r2SCAN+rVV10//rev-vdW-DF2 predicts that the reaction CH3CH(CH3)OH* → CH3CH(CH3)O* + H* on Ir(111) precovered with 2.5 Me-amd per nm² (1.61 nm² cell, Me-amd: N,N'-dimethylacetamidinate) (remark: the same calculation in rev-vdW-DF2 missed its lab check on clean surfaces' barriers) has an activation energy from the adsorbed reactant of 0.65 eV. RPBE//rev-vdW-DF2 gives the reaction Ru(cymene)(chd)* → Ru(chd)* + cymene* on Ru(0001) precovered with 3.8 NH per nm² (1.59 nm² cell, chd: 1,3-cyclohexadiene, cymene: p-cymene) (remark: DFT didn't follow the whole path; the saddle is mainly another motion than the bond's breaking; the reactant is unbound in this method, so this means little) an activation energy from the adsorbed reactant of 2.45 eV.